Simulation summary

## CsMgPuTe3 (Cmcm)
r²SCAN+rVV10 shifted to the HSE06 gap results
refractive index at long wavelengths: 2.35
refractive index at 589 nm: 2.67
birefringence at long wavelengths: 0.195
birefringence at 589 nm: 0.609
onset of direct absorption at 1 per μm: 2.06 eV

## CdIn4P4Se (R3m)
HSE06 + SOC results
undoped Seebeck coefficient (600 K): -812 μV/K

## Ca8AgZn2 (C2/m)
r²SCAN results
plasma frequency: 1.95 eV
rms Fermi velocity: 2.40 ×10⁵ m/s
resistivity times mean free path: 33.6 ×10⁻¹⁶ Ω m²
lowest plasma frequency: 1.66 eV
highest plasma frequency: 2.13 eV
resistivity times mean free path along best axis: 28.6 ×10⁻¹⁶ Ω m²

## 3C-SiC (F-43m), interstitial B
DD-RSH-CAM results
remark: further charges may be stable
transition level above valence band (+3/+2): 1.55 eV
transition level below conduction band (+3/+2): 0.91 eV
transition level above valence band (+2/+1): 1.77 eV
transition level below conduction band (+2/+1): 0.69 eV
transition level above valence band (+1/0): 2.41 eV
transition level below conduction band (+1/0): 0.04 eV